Compound & Space group & Case & Method & Remark & Only stable charge state [e] \\
\hline
rhombohedral antimony telluride & - & Sc$_\text{Sb}$ & hybrid DFT (HSE06) & this method missed its lab check & 0.00 \\
Ga3AlP4 & P-43m & Sc on Al's site, an ordered alloy & hybrid DFT (HSE06) & - & 0.00 \\